Task: estimate the DFT (r2SCAN) result for KNa2Li(SO4)2 [P-3].
Answer: V/N 12.0 Å³/atom

Q: What does r2SCAN+rVV10 give for CsSbCl6 [C2/c]?
A: The maximum zone-center phonon frequency without the nonanalytic correction is 350 cm^-1, the phonon frequency ω of the strongest Raman-active mode with 120 < ω < 400 cm⁻¹ is 321 cm^-1, the Raman scattering efficiency of the strongest peak in the 120–400 cm⁻¹ range is 958.2 10⁻⁹ per cm and steradian, the total Raman scattering efficiency in the 120–400 cm⁻¹ range (excluding LO modes) is 1438.3 10⁻⁹ per cm and steradian and the fraction of the full spectrum's integrated Raman intensity due to the strongest line from 120 to 400 cm⁻¹ is 64 %.

Q: What does a learned potential, Reuss's bound at 300 K, on a structure that the potential relaxed and DFT didn't give for K2Sr2PbO5 [C2/m]?
A: The Reuss bulk modulus at 300 K from a machine-learning interatomic potential is 65.6 GPa.

Task: estimate the r2SCAN, from the optical spectrum result for BaHgIn [Imm2].
Answer: ω_p,intra 2.47 eV

Q: What does DFT (r2SCAN) give for Ra2PtAu intermetallic [Amm2]?
A: The V/N is 33.8 Å³/atom.

Task: estimate the DFT (r2SCAN) result for RbGeH3 [R3m].
Answer: ρ 2.93 g/cm3, E_hull (compound itself excluded from the hull) 36 meV per atom and cohesion energy 2.48 eV atom⁻¹

Task: estimate the DFT (r2SCAN) result for cubic K2SiH6 [Fm-3m].
Answer: minimum direct band gap in r2SCAN (starting point of the model) 2.96 eV

Q: What does r2SCAN+rVV10 give for Rb2AgAsCl6 [Fm-3m]?
A: The ΔH_f is -1.45 eV atom⁻¹.